Calculated properties

## wurtzite MgO
GGA-PBEsol results
wavenumber of the lowest-lying optical phonon at the Brillouin zone centre (negative if imaginary): 191.8 cm-1
mean electronic dielectric constant ε_∞: 3.010
directionally averaged long-wavelength refractive index: 1.735
optical anisotropy Δn (n_e − n_o): 0.032
expt.: MgO (Fm-3m): refractive index = 1.737 (polycrystal, at 587.6 nm, hot-pressed, Irtran 5); MgO (NaCl type, Fm-3m): electronic permittivity = 2.95 (infrared reflectivity oscillator fit)

## ZnTe (P63mc), +2% biaxial strain in the (0001) plane, other dimensions held
PET-MAD-S 1.6+D3(BJ) (machine-learned potential) results
strain energy per atom: 7.876 meV/atom
mean in-plane stress (negative in compression): 2.173 GPa

## ordered Hf0.5Zr0.25Ti0.25S2 (P-42m, No. 111)
DFT-LDA results
theoretical VBM–CBM gap: 0.52 eV

## La2NiAlO6 (P4/mmm)
MACE-MPA-0 (machine-learned potential) results
remark: without LO-TO splitting
highest phonon wavenumber at q = 0 (without LO–TO splitting): 591 cm-1

## ordered Sc0.5Al0.5N (P3m1, No. 156), at 6 GPa
GGA-PBE results
volumetric strain: -3.557 %

## GeSiCSn (Pmn21, No. 31), +2% uniaxial strain along [001]
PBEsol+D3(BJ) results
strain energy per atom: 2.450 meV/atom
stress along the uniaxial loading direction (positive for tension): 2.203 GPa

## W2IrPt (Pmm2, No. 25), -1.5% biaxial strain in the (100) plane
GGA-PBEsol results
mean atomic volume: 14.6 Å3/atom

## ScY2InO6 (R3, No. 146)
BLYP results
remark: doubtful: it includes the strain energy of another functional's geometry
formation energy from the elements: -3.15 eV/atom

## NbW2Mo2 (Fmmm, No. 69), +2% uniaxial strain along [100], other dimensions held
GGA-PBE results
average nearest-neighbor distance: 2.758 Å
minimum distance from W to its nearest neighbors: 2.752 Å
maximum distance from W to its first-shell neighbors: 3.255 Å

## KF (Fm-3m), +2% uniaxial strain along [001], other dimensions held
HSE results
theoretical direct band gap: 8.152 eV
expt.: unstrained KF (rocksalt, Fm-3m): band gap = 10.7 eV

## Li2Cu2NCl (Immm, No. 71), +1% biaxial strain in the (010) plane
GGA-PBE results
remark: doubtful
directional harmonic mean hole mass ⟨1/m_h*⟩⁻¹: 1.454 m_e

## ordered Ta0.75Nb0.25Co2 (R3m, No. 160), spins ferromagnetic
LAK results
magnetic moment: 1.14 Bohr magnetons per atom